Simulation summary

formula & symmetry & case & method & remark & result \\
\hline
4H-SiC & - & O-for-C substitution adjacent to an interstitial H atom (O_C–H_i), 4H polytype, charge -1, C1 symmetry, atom: the defect's H, with 2 Si as neighbours & DFT-r2SCAN & - & largest wavenumber from the one-atom partial Hessian (rest of the lattice frozen) 1874 cm^-1; Einstein wavenumber along the intermediate principal axis (all other atoms fixed) 1334 cm^-1; ν̃_E (softest axis, all other atoms fixed) 1179 cm^-1 \\
diamond cubic Si & - & substitutional Pt adjacent to an interstitial C atom (Pt_Si–C_i), charge +1, Cs symmetry, atom: the defect's C, with 3 Si as neighbours & DFT-r2SCAN & - & largest wavenumber from the one-atom partial Hessian (rest of the lattice frozen) 932 cm^-1; Einstein wavenumber along the intermediate principal axis (all other atoms fixed) 605 cm^-1; ν̃_E (softest axis, all other atoms fixed) 299 cm^-1 \\
beta-Si3N4 & - & O-for-N substitution adjacent to antisite Si on the N sublattice (O_N–Si_N), charge -2, C1 symmetry, atom: the defect's O, with 2 Si as neighbours & DFT-r2SCAN & - & largest wavenumber from the one-atom partial Hessian (rest of the lattice frozen) 951 cm^-1; Einstein wavenumber along the intermediate principal axis (all other atoms fixed) 529 cm^-1; ν̃_E (softest axis, all other atoms fixed) 401 cm^-1 \\
wurtzite ZnO & P63mc & F on O's site, charge +1, C3v symmetry, atom: the defect's F, with 4 Zn as neighbours & RPBE at r2SCAN's lattice & - & largest wavenumber from the one-atom partial Hessian (rest of the lattice frozen) 262 cm^-1 \\
monoclinic Ga2O3 & - & Ge-for-Ga substitution adjacent to an interstitial H atom (Ge_Ga–H_i), charge 0, at a 4-fold site of Ga, C1 symmetry, atom: the defect's H, with 1 Ge and 1 Ga as neighbours & DFT-r2SCAN & - & largest wavenumber from the one-atom partial Hessian (rest of the lattice frozen) 1989 cm^-1; Einstein wavenumber along the intermediate principal axis (all other atoms fixed) 1354 cm^-1; ν̃_E (softest axis, all other atoms fixed) 1086 cm^-1 \\
InGaZnO4 & P2/m & N on O's site next to Si on Ga's site, Ga and Zn ordered in rows, charge 0, C1 symmetry, atom: the defect's Si, with 3 O and 1 N as neighbours & DFT-r2SCAN & - & largest wavenumber from the one-atom partial Hessian (rest of the lattice frozen) 634 cm^-1; Einstein wavenumber along the intermediate principal axis (all other atoms fixed) 601 cm^-1; ν̃_E (softest axis, all other atoms fixed) 547 cm^-1 \\
bromellite (BeO) & - & B-for-Be substitution adjacent to a Li-for-Be substitution (B_Be–Li_Be), charge 0, Cs symmetry, atom: the defect's B, with 4 O as neighbours & HSE06 at r2SCAN's lattice & - & largest wavenumber from the one-atom partial Hessian (rest of the lattice frozen) 920 cm^-1 \\
ordered Hf0.5Zr0.5O2 & Pc, #7 & N-for-O substitution (N_O), polar orthorhombic phase, Hf and Zr in alternate (001) planes, charge -1, at a 4-fold site of O, C1 symmetry, atom: the defect's N, with 2 Hf, 2 Zr and 3 O as neighbours & HSE06 at r2SCAN's lattice & - & largest wavenumber from the one-atom partial Hessian (rest of the lattice frozen) 681 cm^-1 \\
α-Al2O3 & - & C-for-Al substitution adjacent to an interstitial H atom (C_Al–H_i), charge +2, C1 symmetry, atom: the defect's C, with 3 O as neighbours & DFT-r2SCAN & may depend on the cell's size and k-points & largest wavenumber from the one-atom partial Hessian (rest of the lattice frozen) 1290 cm^-1; Einstein wavenumber along the intermediate principal axis (all other atoms fixed) 1287 cm^-1; ν̃_E (softest axis, all other atoms fixed) 728 cm^-1 \\
wurtzite AlN & P63mc & interstitial O, charge -2, C3v symmetry, atom: the defect's O, with 3 Al as neighbours & HSE06 at r2SCAN's lattice & - & largest wavenumber from the one-atom partial Hessian (rest of the lattice frozen) 674 cm^-1 \\
α-quartz SiO2 & - & Ga-for-Si substitution adjacent to a P-for-Si substitution (Ga_Si–P_Si), charge 0, C1 symmetry, atom: the defect's P, with 4 O as neighbours & HSE06 at r2SCAN's lattice & - & largest wavenumber from the one-atom partial Hessian (rest of the lattice frozen) 842 cm^-1 \\
Ge-I & - & substitutional N (N_Ge), at the measured lattice, charge -1, C3v symmetry, atom: the defect's N, with 3 Ge as neighbours & DFT-r2SCAN & may depend on the cell's size and k-points & largest wavenumber from the one-atom partial Hessian (rest of the lattice frozen) 539 cm^-1; Einstein wavenumber along the intermediate principal axis (all other atoms fixed) 538 cm^-1; ν̃_E (softest axis, all other atoms fixed) 179 cm^-1 \\
hafnon (HfSiO4) & - & antisite Si on the Hf sublattice (Si_Hf), charge -1, C1 symmetry, atom: the defect's Si, with 3 O as neighbours & RPBE at r2SCAN's lattice & - & largest wavenumber from the one-atom partial Hessian (rest of the lattice frozen) 344 cm^-1 \\
bixbyite In2O3 & Ia-3, #206 & N-for-O substitution adjacent to an In vacancy (N_O–V_In), charge +2, C1 symmetry, atom: the defect's N, with 2 O as neighbours & DFT-r2SCAN & the defect has a further local mode, which wasn't calculated & largest wavenumber from the one-atom partial Hessian (rest of the lattice frozen) 1010 cm^-1; Einstein wavenumber along the intermediate principal axis (all other atoms fixed) 969 cm^-1; ν̃_E (softest axis, all other atoms fixed) 204 cm^-1 \\
monoclinic HfO2 & P21/c, #14 & C-for-O substitution adjacent to a C-for-O substitution (C_O–C_O), charge -2, at a 4-fold site of O and a 3-fold site of O, C1 symmetry, atom: one of the defect's two C, with 1 C and 4 Hf as neighbours & DFT-r2SCAN & - & largest wavenumber from the one-atom partial Hessian (rest of the lattice frozen) 766 cm^-1; Einstein wavenumber along the intermediate principal axis (all other atoms fixed) 749 cm^-1; ν̃_E (softest axis, all other atoms fixed) 557 cm^-1 \\
zinc-blende Si0.5Ge0.5 & F-43m, #216 & interstitial H atom adjacent to an interstitial O atom (H_i–O_i), an ordered alloy, charge -1, Cs symmetry, atom: the defect's O, with 1 Si and 1 Ge as neighbours & DFT-r2SCAN & - & largest wavenumber from the one-atom partial Hessian (rest of the lattice frozen) 792 cm^-1; Einstein wavenumber along the intermediate principal axis (all other atoms fixed) 481 cm^-1; ν̃_E (softest axis, all other atoms fixed) 155 cm^-1 \\